monoclinic hafnium oxide, substitutional yttrium on the hafnium site next to substitutional fluorine on the oxygen site, charge state +1, total spin 1/2, O site with CN = 3 (avg. O–Hf 2.08 Å), point group ≈ C1 / PBEsol on HSE06 geometries / net spin on all the F atoms: 0.00 electrons / net spin on all the Hf atoms: -0.04 electrons / net spin on all the O atoms: 1.04 electrons / net spin on all the Y atoms: 0.00 electrons
wurtzite gallium nitride (space group No. 186), substitutional manganese on the gallium site next to substitutional fluorine on the nitrogen site, +1 charge state, S = 5/2, symmetry close to Cs / PBEsol on HSE06 geometries / net spin on all the F atoms: 0.08 electrons / net spin on all the Ga atoms: 0.15 electrons / net spin on all the Mn atoms: 4.38 electrons / net spin on all the N atoms: 0.39 electrons
HfZrO4 (HZO) (space group No. 7), substitutional gallium on the hafnium site next to substitutional fluorine on the oxygen site, polar orthorhombic phase, alternating Hf/Zr (001) layers, charge state -1, S = 1/2, O site coordinated by 2 Hf and 1 Zr (average distance 2.11 Å), approximately C1 symmetry / r2SCAN on HSE06 geometries (remark: this charge is never the stable one) / net spin on all the F atoms: 0.04 electrons / net spin on all the Ga atoms: 0.49 electrons / net spin on all the Hf atoms: 0.03 electrons / net spin on all the O atoms: 0.35 electrons / net spin on all the Zr atoms: 0.09 electrons
Si2N2O (space group Cmc21), F on O's site next to F on O's site, charge -1, spin 1/2, about Cs symmetry / HSE06 (remark: this charge is never the stable one) / net spin on all the F atoms: 0.18 electrons / net spin on all the N atoms: 0.20 electrons / net spin on all the O atoms: 0.01 electrons / net spin on all the Si atoms: 0.61 electrons
bixbyite In2O3 (space group Ia-3), Zr on In's site next to interstitial F, charge +1, spin 1/2, on the In site with 6 O at a mean 2.19 Å, about C1 symmetry / DD-PBE0 on HSE06 geometries (remark: a lower, rearranged state exists) / net spin on all the F atoms: 0.07 electrons / net spin on all the In atoms: -0.01 electrons / net spin on all the O atoms: 0.96 electrons / net spin on all the Zr atoms: -0.01 electrons
A-type lanthanum oxide, substitutional zirconium on the lanthanum site next to substitutional fluorine on the oxygen site, charge state +1, total spin 1/2, O site with CN = 6 (avg. O–La 2.73 Å), point group ≈ C1 / HSE06 / net spin on all the F atoms: 0.00 electrons / net spin on all the La atoms: 0.26 electrons / net spin on all the O atoms: 0.42 electrons / net spin on all the Zr atoms: 0.32 electrons
HfSiO4 (space group I41/amd), F on O's site next to a vacancy of Hf, charge 0, spin 1/2, about C1 symmetry / HSE06 (remark: this charge is never the stable one) / net spin on all the F atoms: 0.00 electrons / net spin on all the Hf atoms: -0.01 electrons / net spin on all the O atoms: 1.01 electrons / net spin on all the Si atoms: -0.01 electrons
rocksalt magnesium oxide, substitutional fluorine on the oxygen site next to substitutional fluorine on the oxygen site, charge +1, spin 1/2, about D2h symmetry / r2SCAN on HSE06 geometries (remark: this charge is never the stable one) / net spin on all the F atoms: 0.19 electrons / net spin on all the Mg atoms: 0.53 electrons / net spin on all the O atoms: 0.28 electrons